Relaxed structures from a DFT study of Si on Hf's site next to W on Hf's site in HfO2 (P21/c)

They can include metastable forms, forms that only their symmetry keeps from distorting, and reference structures, such as a clean host or a free molecule. Many lattices were held, and may come from another functional. Learned potentials proposed many of the starting structures, and made any amorphous part.

A supercell with the defect (30 Hf, 64 O, 1 Si and 1 W atoms, net moment 2 μB), relaxed in r2SCAN:
96
Lattice="1.7293 0 -10.4475 9.3624 0 5.2101 -5.1136 -10.3633 0.0068" pbc="T T T"
O 2.141 -0.774 -9.962
O -1.366 -8.847 -9.709
W 0.48 -2.316 -9.292
Si -1.948 -10.215 -8.969
O 4.443 -0.851 -8.7
O -0.806 -6.114 -8.639
O 1.019 -9.042 -7.965
O 1.023 -3.907 -7.96
O 1.532 -6.525 -7.748
O 1.379 -1.484 -7.628
O -1.878 -9.643 -7.35
O 3.385 -4.262 -7.056
Hf -0.044 -5.421 -6.755
Hf 5.085 -5.383 -6.753
Hf 5.118 -0.24 -6.736
Hf 2.186 -7.962 -6.31
Hf 2.155 -2.833 -6.285
Hf 7.384 -2.788 -6.272
O -1.217 -6.974 -6.092
O 3.831 -6.799 -6.025
O 3.888 -1.688 -6.031
O 5.574 -8.839 -5.544
O 0.598 -9.124 -5.371
O 5.808 -3.876 -5.353
O 0.611 -3.947 -5.322
O 1.062 -6.45 -5.115
O 6.235 -6.379 -5.14
O 6.241 -1.251 -5.121
O 1.1 -1.278 -5.038
O -2.132 -8.77 -4.579
O 2.892 -8.605 -4.426
O 2.952 -3.484 -4.411
O 8.152 -3.43 -4.386
Hf -0.493 -7.587 -4.177
Hf 4.671 -7.569 -4.145
Hf -0.479 -2.352 -4.087
Hf 4.656 -2.372 -4.142
Hf -3.353 -10.15 -3.706
Hf 1.774 -10.141 -3.703
Hf 1.746 -4.98 -3.703
Hf 6.894 -4.942 -3.72
O -1.664 -6.109 -3.394
O 3.463 -6.048 -3.408
O 3.465 -0.902 -3.402
O 8.594 -0.85 -3.442
O 0.172 -9.023 -2.753
O 5.114 -8.93 -2.663
O 0.194 -3.851 -2.709
O 5.311 -3.843 -2.744
O 0.667 -6.51 -2.495
O 5.822 -6.481 -2.539
O 5.786 -1.334 -2.509
O 0.657 -1.31 -2.365
O -2.579 -9.434 -1.867
O 2.448 -9.522 -1.796
O 2.51 -4.296 -1.808
O 7.619 -4.319 -1.809
Hf 4.242 -5.412 -1.56
Hf 9.342 -0.2 -1.56
Hf -0.887 -5.402 -1.509
Hf 4.225 -0.207 -1.547
Hf 6.381 -8.042 -1.196
Hf 1.32 -7.992 -1.108
Hf 1.377 -2.825 -1.083
Hf 6.469 -2.795 -1.1
O -2.101 -6.895 -0.759
O 3.032 -6.891 -0.815
O 3.07 -1.711 -0.802
O 8.14 -1.696 -0.764
O -0.249 -9.096 -0.123
O 4.864 -9.116 -0.11
O 4.883 -3.932 -0.127
O -0.223 -3.85 -0.083
O 5.374 -6.459 0.065
O 0.218 -6.413 0.117
O 5.382 -1.256 0.116
O 2.059 -8.632 0.805
O 7.187 -3.473 0.806
O 2.105 -3.44 0.804
Hf -1.323 -7.561 1.08
Hf 3.784 -7.545 1.057
Hf 3.863 -2.425 1.063
Hf 0.898 -10.138 1.525
Hf 6.012 -4.981 1.507
Hf 0.888 -4.93 1.529
O 2.612 -6.038 1.8
O 7.713 -0.87 1.872
O 4.453 -9.031 2.446
O 4.48 -3.851 2.495
O 4.918 -6.512 2.69
O 4.937 -1.342 2.755
O 1.6 -9.49 3.419
O 6.788 -4.286 3.406
Hf 8.486 -0.099 3.757
Hf 5.53 -7.983 4.087
O 7.445 -1.685 4.547

A supercell with the defect (30 Hf, 64 O, 1 Si and 1 W atoms, net moment 2 μB), relaxed in HSE06:
96
Lattice="1.7293 0 -10.4475 9.3624 0 5.2101 -5.1136 -10.3633 0.0068" pbc="T T T"
O 2.135 -0.77 -9.938
O -1.356 -8.859 -9.722
W 0.475 -2.314 -9.289
Si -1.941 -10.216 -8.971
O 4.441 -0.861 -8.691
O -0.813 -6.124 -8.63
O 1.027 -9.045 -7.973
O 1.035 -3.91 -7.966
O 1.521 -6.526 -7.744
O 1.35 -1.498 -7.613
O -1.874 -9.637 -7.362
O 3.393 -4.249 -7.07
Hf -0.049 -5.422 -6.759
Hf 5.08 -5.384 -6.755
Hf 5.116 -0.243 -6.737
Hf 2.189 -7.962 -6.31
Hf 2.157 -2.836 -6.284
Hf 7.39 -2.788 -6.269
O -1.228 -6.961 -6.079
O 3.824 -6.788 -6.015
O 3.882 -1.678 -6.019
O 5.581 -8.835 -5.552
O 0.604 -9.122 -5.379
O 5.821 -3.876 -5.361
O 0.622 -3.95 -5.329
O 1.051 -6.455 -5.111
O 6.224 -6.379 -5.137
O 6.23 -1.252 -5.116
O 1.089 -1.281 -5.025
O -2.128 -8.779 -4.593
O 2.899 -8.619 -4.442
O 2.961 -3.498 -4.425
O 8.158 -3.437 -4.399
Hf -0.501 -7.588 -4.181
Hf 4.668 -7.573 -4.148
Hf 4.651 -2.372 -4.143
Hf -3.349 -10.148 -3.708
Hf 1.775 -10.14 -3.704
Hf 1.75 -4.983 -3.706
Hf 6.898 -4.942 -3.722
O -1.672 -6.119 -3.381
O 3.455 -6.063 -3.395
O 3.457 -0.914 -3.39
O 8.58 -0.859 -3.424
O 0.177 -9.024 -2.761
O 5.322 -3.844 -2.754
O 5.113 -8.923 -2.658
O 0.205 -3.854 -2.715
O 0.656 -6.508 -2.489
O 5.815 -6.478 -2.538
O 5.776 -1.333 -2.503
O 0.646 -1.31 -2.351
O -2.572 -9.423 -1.882
O 2.449 -9.508 -1.81
O 2.52 -4.288 -1.826
O 7.628 -4.307 -1.825
Hf 4.239 -5.414 -1.565
Hf 9.332 -0.198 -1.562
Hf -0.892 -5.402 -1.511
Hf 4.22 -0.207 -1.55
Hf 6.378 -8.042 -1.197
Hf 1.323 -7.99 -1.109
Hf 1.388 -2.831 -1.09
Hf 6.475 -2.795 -1.101
O 3.024 -6.879 -0.802
O 3.066 -1.704 -0.793
O -2.107 -6.887 -0.749
O 8.128 -1.681 -0.746
O -0.24 -9.092 -0.13
O 4.872 -9.115 -0.113
O 4.894 -3.929 -0.136
O -0.212 -3.834 -0.087
O 5.362 -6.46 0.068
O 0.205 -6.406 0.122
O 5.373 -1.257 0.122
O 2.063 -8.641 0.791
O 2.116 -3.455 0.786
O 7.196 -3.487 0.791
Hf -1.323 -7.558 1.078
Hf 3.778 -7.544 1.056
Hf 3.862 -2.427 1.058
Hf 8.877 -2.35 1.124
Hf 0.901 -10.138 1.524
Hf 6.016 -4.981 1.506
Hf 0.892 -4.926 1.529
O 2.604 -6.049 1.814
O 7.706 -0.879 1.885
O 4.462 -9.033 2.441
O 4.491 -3.854 2.484
O 4.909 -6.511 2.693
O 4.93 -1.342 2.762
O 1.608 -9.475 3.402
O 6.796 -4.273 3.393
Hf 8.481 -0.096 3.755
Hf 5.533 -7.983 4.084
O 7.439 -1.667 4.565

A supercell with the defect (30 Hf, 64 O, 1 Si and 1 W atoms, net moment 2 μB), relaxed in PBEsol:
96
Lattice="1.7293 0 -10.4475 9.3624 0 5.2101 -5.1136 -10.3633 0.0068" pbc="T T T"
O 2.108 -0.793 -9.98
O -1.381 -8.844 -9.698
W 0.493 -2.311 -9.306
Si -1.992 -10.213 -8.942
O 4.417 -0.858 -8.688
O -0.807 -6.113 -8.635
O 1.021 -9.041 -7.96
O 1.014 -3.893 -7.958
O 1.53 -6.523 -7.748
O 1.411 -1.471 -7.652
O -1.86 -9.633 -7.313
O 3.384 -4.264 -7.056
Hf -0.04 -5.422 -6.752
Hf 5.088 -5.388 -6.753
Hf 5.123 -0.242 -6.732
Hf 2.185 -7.966 -6.308
Hf 2.158 -2.835 -6.289
Hf 7.381 -2.793 -6.275
O -1.216 -6.967 -6.083
O 3.833 -6.801 -6.024
O 3.893 -1.693 -6.027
O 5.571 -8.843 -5.548
O 0.603 -9.124 -5.361
O 0.614 -3.944 -5.319
O 5.813 -3.877 -5.349
O 1.066 -6.447 -5.114
O 6.235 -6.378 -5.14
O 1.103 -1.272 -5.053
O 6.246 -1.251 -5.122
O -2.132 -8.755 -4.566
O 2.901 -8.604 -4.425
O 2.955 -3.48 -4.412
O 8.167 -3.427 -4.385
Hf -0.485 -7.578 -4.169
Hf 4.68 -7.563 -4.144
Hf 4.661 -2.366 -4.14
Hf -0.474 -2.346 -4.09
Hf -3.352 -10.143 -3.708
Hf 1.781 -10.138 -3.703
Hf 1.746 -4.971 -3.701
Hf 6.898 -4.932 -3.719
O -1.666 -6.105 -3.39
O 3.464 -6.046 -3.407
O 3.467 -0.897 -3.403
O 8.609 -0.856 -3.449
O 0.18 -9.023 -2.746
O 5.154 -8.949 -2.682
O 0.192 -3.849 -2.704
O 5.314 -3.84 -2.74
O 0.666 -6.512 -2.496
O 5.821 -6.481 -2.538
O 5.788 -1.332 -2.509
O 0.658 -1.312 -2.38
O -2.581 -9.44 -1.862
O 2.466 -9.519 -1.802
O 2.509 -4.293 -1.808
O 7.622 -4.318 -1.81
Hf 4.243 -5.412 -1.559
Hf 9.356 -0.207 -1.564
Hf -0.887 -5.41 -1.506
Hf 4.226 -0.213 -1.545
Hf 6.384 -8.037 -1.19
Hf 1.321 -7.999 -1.107
Hf 1.366 -2.827 -1.079
Hf 6.467 -2.798 -1.099
O -2.105 -6.9 -0.755
O 3.031 -6.89 -0.816
O 3.062 -1.711 -0.8
O 8.144 -1.695 -0.769
O -0.249 -9.098 -0.119
O 4.868 -9.112 -0.117
O -0.236 -3.859 -0.078
O 4.883 -3.928 -0.124
O 5.372 -6.453 0.065
O 0.216 -6.418 0.119
O 5.377 -1.253 0.113
O 2.063 -8.634 0.801
O 7.191 -3.469 0.805
O 2.104 -3.444 0.801
Hf -1.326 -7.561 1.084
Hf 3.785 -7.537 1.057
Hf 3.856 -2.416 1.064
Hf 0.894 -10.133 1.523
Hf 6.01 -4.972 1.508
Hf 0.88 -4.924 1.529
O 2.608 -6.037 1.801
O 7.71 -0.869 1.869
O 4.454 -9.03 2.443
O 4.479 -3.847 2.499
O 4.916 -6.511 2.689
O 4.931 -1.343 2.748
O 1.601 -9.492 3.418
O 6.787 -4.289 3.406
Hf 8.488 -0.105 3.752
Hf 5.527 -7.99 4.088
O 7.443 -1.692 4.543

A supercell with the defect (30 Hf, 64 O, 1 Si and 1 W atoms, net moment 2 μB), relaxed in RPBE:
96
Lattice="1.7293 0 -10.4475 9.3624 0 5.2101 -5.1136 -10.3633 0.0068" pbc="T T T"
O -1.412 -8.832 -9.662
W 0.504 -2.31 -9.312
Si -2.013 -10.219 -8.927
O -0.793 -6.092 -8.656
O 4.42 -0.841 -8.706
O 1.007 -9.036 -7.949
O 1.005 -3.88 -7.945
O 1.544 -6.523 -7.751
O 1.469 -1.443 -7.677
O -1.866 -9.653 -7.289
O 3.369 -4.288 -7.026
Hf 5.093 -5.382 -6.752
Hf -0.038 -5.416 -6.747
Hf 5.123 -0.238 -6.733
Hf 2.184 -7.963 -6.304
Hf 2.158 -2.825 -6.29
Hf 7.381 -2.789 -6.273
O -1.19 -6.997 -6.112
O 3.848 -6.822 -6.05
O 3.91 -1.714 -6.048
O 5.559 -8.854 -5.535
O 0.591 -9.128 -5.348
O 0.598 -3.94 -5.309
O 5.797 -3.88 -5.34
O 1.08 -6.44 -5.116
O 6.251 -6.379 -5.142
O 1.119 -1.267 -5.067
O 6.264 -1.251 -5.124
O -2.144 -8.737 -4.544
O 2.88 -8.573 -4.391
O 2.935 -3.453 -4.384
O 8.152 -3.411 -4.36
Hf -0.48 -7.582 -4.166
Hf 4.681 -7.565 -4.142
Hf -0.468 -2.351 -4.092
Hf 4.662 -2.369 -4.139
Hf -3.354 -10.147 -3.706
Hf 1.782 -10.141 -3.698
Hf 1.744 -4.969 -3.693
Hf 6.897 -4.934 -3.716
O 8.631 -0.829 -3.476
O -1.648 -6.085 -3.416
O 3.483 -6.015 -3.432
O 3.484 -0.874 -3.425
O 0.17 -9.021 -2.734
O 5.173 -8.966 -2.701
O 0.173 -3.843 -2.692
O 5.301 -3.836 -2.73
O 0.681 -6.515 -2.498
O 5.83 -6.488 -2.541
O 5.806 -1.333 -2.514
O 0.675 -1.311 -2.392
O -2.593 -9.457 -1.838
O 2.459 -9.54 -1.772
O 2.485 -4.312 -1.769
O 7.6 -4.347 -1.776
Hf 4.242 -5.404 -1.555
Hf 9.368 -0.207 -1.572
Hf -0.886 -5.409 -1.502
Hf 4.228 -0.21 -1.542
Hf 6.393 -8.035 -1.193
Hf 1.321 -7.996 -1.101
Hf 1.354 -2.812 -1.065
Hf 6.466 -2.792 -1.095
O -2.092 -6.922 -0.773
O 3.05 -6.914 -0.842
O 3.079 -1.734 -0.823
O 8.169 -1.722 -0.801
O -0.264 -9.103 -0.108
O 4.856 -9.112 -0.12
O -0.249 -3.874 -0.069
O 4.867 -3.932 -0.114
O 5.392 -6.452 0.061
O 0.23 -6.424 0.117
O 5.391 -1.252 0.109
O 0.404 -0.804 0.433
O 2.045 -8.607 0.836
O 2.077 -3.41 0.838
O 7.173 -3.443 0.836
Hf -1.332 -7.569 1.087
Hf 3.791 -7.54 1.055
Hf 3.852 -2.417 1.069
Hf 0.894 -10.138 1.528
Hf 6.008 -4.977 1.51
Hf 0.88 -4.933 1.534
O 2.631 -6.007 1.771
O 7.728 -0.845 1.84
O 4.441 -9.03 2.447
O 4.465 -3.843 2.509
O 4.931 -6.517 2.686
O 4.943 -1.344 2.74
O 6.768 -4.316 3.435
O 1.577 -9.526 3.455
Hf 8.49 -0.105 3.751
Hf 5.524 -7.992 4.097
O 7.46 -1.72 4.51
